Simulation summary

Pt2Sn3 contact on AlN(0001) / r²SCAN / interface energy 1.79 J m⁻²
Al2O3 covered by crystalline W3Ti, interfacial oxygen 4.5 nm⁻² / r²SCAN (remark: a learned potential made the glass; this method failed its lab check) / effective work function of the metal on the dielectric 4.441 eV
Mg0.7Hf0.3O1.3 on a Si substrate / dielectric-dependent PBE0 (remark: a learned potential made the glass; this method failed its lab check) / calculated insulator band gap 5.998 eV
MoP(10-11) on InF3(0001) / r²SCAN+rVV10 with HSE06 band edges (remark: this method failed a lab check: a barrier's change between two metals on one substrate) / Ec − EF at the interface 0.50 eV / EF − Ev at the interface 5.94 eV
Al0.6Si0.4O1.24N0.31 on a 4H-SiC substrate / r²SCAN (remark: a learned potential made the glass) / density of the dielectric 2.579 g cm⁻³ / electronic dielectric constant of the gate insulator 2.628
Zn(0001) on Mg-terminated KMgF3(001) / r²SCAN+rVV10 (remark: this method failed a lab check: a work of adhesion's change between two substrates) / interfacial work of separation 0.36 J m⁻² / Wad (capped at 2γ_metal) 0.36 J m⁻² / equilibrium contact angle 112 degrees
HfIr3(111) on SrSb2O6(11-20) / r²SCAN+rVV10 with HSE06 band edges (remark: this method failed a lab check: a barrier's change between two metals on one substrate) / Ec − EF at the interface 0.67 eV / EF − Ev at the interface 4.18 eV
Pb(111) on Ti2N(101) (anti-rutile structure) / r²SCAN+rVV10 / interfacial work of separation 2.02 J m⁻² / Wad (capped at 2γ_metal) 0.93 J m⁻² / equilibrium contact angle 0 degrees / interfacial spacing d 2.18 Å
LaCu2 contact on α-Ga2O3(0001) / r²SCAN with HSE06 band edges (remark: this method failed its lab check) / Ec − EF at the interface -0.04 eV / EF − Ev at the interface 4.66 eV
ScH2 on AlGaAs2(001) / r²SCAN with HSE06 band edges (remark: this method failed its lab check) / Ec − EF at the interface 0.78 eV / EF − Ev at the interface 0.96 eV
AlGaAs (Al fraction 0.625)/InGaP (In fraction 0.625) heterojunction, (001) orientation, at the in-plane lattice constant of GaAs / HSE06 + SOC / barrier height for electrons going from Al0.625Ga0.375As to In0.625Ga0.375P -0.307 eV / barrier height for holes going from Al0.625Ga0.375As to In0.625Ga0.375P 0.097 eV / calculated Eg(Al0.625Ga0.375As) 1.955 eV / calculated Eg(In0.625Ga0.375P) 1.745 eV
ZrO2 covered by largely disordered Ag3La / r²SCAN with HSE06 band edges (remark: a learned potential made the glass; doubtful) / EF − Ev at the interface 4.256 eV